Calculated properties

Compound; Symmetry; measured; Functional; G-modulus [GPa]; Modulus of elasticity in tension [GPa]
2H-S2Sn; -; -; r²SCAN+rVV10; 23; 56
GdO4V; No. 88; -; DFT-r2SCAN; 61; 162
CoLa16Te15; No. 229; -; r²SCAN+rVV10; 28; 71
LiHCO3; No. 4; -; r²SCAN+rVV10; 14; 38
MnAuSn; F-43m; -; DFT-r2SCAN; 29; 78
GeSi3Ti2; No. 5; -; DFT-r2SCAN; 115; 271
Lu2Mg3O6; No. 36; -; DFT-r2SCAN; 89; 224
CsMo2O6; No. 65; -; DFT-r2SCAN; 54; 137
C2Hf9N8; No. 2; -; DFT-r2SCAN; 179; 433
Bi2TiWO8; P2221; -; DFT-r2SCAN; 25; 69
C4N8O12SeTeY12; No. 164; -; DFT-r2SCAN; 31; 86
In2Ni3Si2; No. 11; -; DFT-r2SCAN; 34; 90
Co4Ge; R-3m; -; DFT-r2SCAN; 77; 202
ClF2Gd2O3Y; No. 164; -; r²SCAN+rVV10; 33; 86
NiTe2; Pa-3; -; DFT-r2SCAN; 45; 104
Al3Ga6InMg5Te20; No. 5; -; DFT-r2SCAN; 17; 43
LuYO3; P63/mmc; -; r²SCAN+rVV10; 67; 177
Ge2Ir2O3; No. 2; -; DFT-r2SCAN; 47; 116
Al4Ni13Pd2Ta; No. 123; -; DFT-r2SCAN; 98; 254
Rb4Y2CdHfO8; C2/m; -; r²SCAN+rVV10; 51; 130
wurtzite-derived N3PZn2; -; -; DFT-r2SCAN; 105; 266
Au; No. 166; "Au (Fm-3m): shear modulus 28.5 GPa (polycrystal, hard drawn); Au (fcc, Fm-3m): Young's modulus 79 GPa (293 K, annealed)"; r²SCAN+rVV10; 18; 51
NiO7TcV; No. 198; -; r²SCAN+U+rVV10; 15; 33
B6Ba6CaO18Zr; No. 148; -; r²SCAN+rVV10; 39; 100
As4K5; No. 2; -; r²SCAN+rVV10; 6; 15
AcLi3N2; No. 206; -; DFT-r2SCAN; 27; 70
Cu2Re3N6; P63/mcm; -; DFT-r2SCAN; 74; 200
CdS2Zn; No. 122; -; r²SCAN+rVV10; 24; 65
Te3Zr; No. 11; -; r²SCAN+D4; 17; 43
C2Re3V; No. 194; -; DFT-PBEsol; 232; 579
NiPt3Zn4; I4/mmm; -; DFT-r2SCAN; 71; 188
Na2PdPtCuAg; Cm; -; DFT-r2SCAN; 39; 101